compound  space group  system  functional  surface energy [J/m2]
CsSrBr3  Pnma  (001) surface  r2SCAN+rVV10  0.31
Ca3SnTe4  No. 65  (201) slab  r2SCAN+rVV10  0.42
YIrSi  No. 62  (102) slab  r2SCAN+rVV10  1.84
KGdS2  No. 166  (10-14) slab  DFT-r2SCAN  0.44
Ho3GaS6  No. 36  (131) slab  DFT-r2SCAN  0.70
Mg6SiO8  No. 225  (100) slab  DFT-r2SCAN  1.04
Zn5Te4Se  No. 82  (132) slab  r2SCAN+rVV10  0.46
SrGa2B2O7  No. 63  (110) slab  DFT-r2SCAN  1.00
Pb2MoO5  C2/m  (310) surface  r2SCAN+rVV10  0.47
NiAs-type CuSn  P63/mmc  (21-30) surface  DFT-r2SCAN  0.79
uzonite (tetraarsenic pentasulfide)  -  (11-1) slab  r2SCAN+rVV10  0.18
In4SnS4  No. 205  (100) slab  DFT-r2SCAN  0.57